bismuth tantalum oxide (BiTaO<sub>4</sub>) (Pbcn) by r2SCAN+rVV10 => E<sub>f</sub> -2.44 eV atom⁻¹
zircon-type YVO<sub>4</sub> by strained cells' levels (r2SCAN, without spin-orbit coupling) => electron DP constant 0.9 eV
cesium yttrium copper telluride (CsY<sub>3</sub>Cu<sub>2</sub>Te<sub>6</sub>) (C2/m) by DFT (r2SCAN) => shear modulus 19 GPa, Young's modulus 47 GPa
MgCdSi2P4 (I-4) by r2SCAN+rVV10 => lattice contribution to the thermal conductivity along a at 300 K (Boltzmann transport, r2SCAN functional) 14.10 W/(m K), lattice thermal cond. κ<sub>latt</sub> ∥ b (T = 300 K, r2SCAN, Boltzmann eq.) 14.10 W/(m K), lattice thermal conductivity along the c axis at 300 K (BTE, r2SCAN) 12.52 W/(m K), MFP below which phonons contribute 50% of κ<sub>lat</sub> at 300 K (r²SCAN, BTE) 283.4 nm, r2SCAN-BTE orientationally averaged lattice thermal conductivity at 300 K in the isotopically pure limit 13.95 W/(m K), proportion of heat-carrying phonon scattering due to four-phonon interactions in an r2SCAN BTE calculation at 300 K 7.4 %
SrGe2 (Pnma), (010) surface by DFT (r2SCAN) => E<sub>surf</sub> 0.55 J m⁻²
Al2Ge2O7 (C2/c) by derived from AMSET without the carriers' screening of phonons (r2SCAN's bands fitted to HSE06's, with spin-orbit coupling), and from the phonons' Boltzmann equation (r2SCAN) => maximum n-type thermoelectric figure of merit at 900 K (κ<sub>L</sub> scaled from 300 K) 0.049
Ag<sub>2</sub>CdSiSe<sub>2</sub>S<sub>2</sub> (C2) by DFT (r2SCAN) => electronic contribution to the dielectric constant from r2SCAN 6.47
platinum germanide (PtGe<sub>2</sub>) (Pnnm) by optB86b-vdW => computed electronic band gap 0.00 eV [experiment: band gap = 0 eV (metallic, no gap)]
AgInGeSe4 (I-4) by a fit to the RPA's screening (on r2SCAN's bands) => inverse screening length 1.19 Å⁻¹
hafnium nickel antimonide (Hf<sub>3</sub>Ni<sub>3</sub>Sb<sub>4</sub>) (I-43d) by DD-r2SCANH with spin-orbit coupling => computed electronic band gap 0.70 eV
intermetallic ZrAuIn (F-43m) by DFT (r2SCAN) => lattice contribution to the thermal conductivity along a at 300 K (Boltzmann transport, r2SCAN functional) 12.75 W/(m K), lattice thermal cond. κ<sub>latt</sub> ∥ b (T = 300 K, r2SCAN, Boltzmann eq.) 12.75 W/(m K), lattice thermal conductivity along the c axis at 300 K (BTE, r2SCAN) 12.75 W/(m K), MFP below which phonons contribute 50% of κ<sub>lat</sub> at 300 K (r²SCAN, BTE) 73.0 nm, r2SCAN-BTE orientationally averaged lattice thermal conductivity at 300 K in the isotopically pure limit 12.86 W/(m K), proportion of heat-carrying phonon scattering due to four-phonon interactions in an r2SCAN BTE calculation at 300 K 6.0 %
zinc aluminum oxide (Zn<sub>3</sub>Al<sub>24</sub>O<sub>40</sub>) (Cm) by DFT (r2SCAN) => shear modulus 102 GPa, Young's modulus 263 GPa